Within SevenNet-l3i5 (machine-learned potential), Cs2Zn3ZrF12 (R-3m, No. 166) is found to have a mean atomic volume of 17.8 Å³/atom.